Al substituting for Co at the coincidence interface of Si-terminated CoSi2(111) with bcc Ta(110), one solute atom per 1.22 nm², matched at 5:8 surface cells, rotated by 24.7°, Ta strained by 0.5% and -1.5% | r²SCAN (remark: not checked against measurements; an idealized interface, with no sites tried inside the Ta; the conductor would break within itself first) | free-surface segregation energy from a substitutional site in bulk CoSi2 (negative if bound) (solute on the Ta fracture surface) -1.00 eV
W substituting for Si at the coincidence interface of Si-terminated CoSi2(111) with N-terminated WC-type TaN(0001), one solute atom per 0.86 nm², matched at 7:12 surface cells, rotated by 10.9°, TaN strained by -2.2% and -2.2% | r²SCAN (remark: not checked against measurements; an idealized interface, with no sites tried inside the TaN; a lower structure may exist; the clean interface may be only metastable; the conductor would break within itself first; the fracture surfaces are metastable) | free-surface segregation energy from a substitutional site in bulk CoSi2 (negative if bound) (solute on the TaN fracture surface) -0.37 eV